## lanthanum cobalt tin oxide (La$_{2}$CoSnO$_{6}$) (Fm$\bar{3}$m, no. 225), at 2.5 GPa
r2SCAN results
theoretical VBM–CBM gap: 0.00 eV